First-principles data

Compound; Symmetry; Case; Functional; Remark; Result
Sc5Ru4Ga; P4/mmm; (101) surface, 9.4 Å film; r2SCAN meta-GGA; -; DOS within ~0.2 eV of EF 0.690 states/eV per atom
tetragonal K2HgSnSe4; I-42m, #121; gold replacing mercury, substitution level 1/4; DFT (PBEsol); -; "cell spin magnetic moment 1 Bohr magnetons; maximum spin magnetic moment on a single atom 0.228 Bohr magnetons"
BaCaNi4Ge2; P-6m2; (11-20) surface, 6.1 Å film; HSE06 hybrid DFT; -; workfunction 3.07 eV
tetragonal FePt4Zn; P4/mmm, #123; (110)-oriented surface, 3.9 Å slab; HSE03; doubtful: it includes the strain energy of another functional's geometry; surface energy σ 1.93 J m-2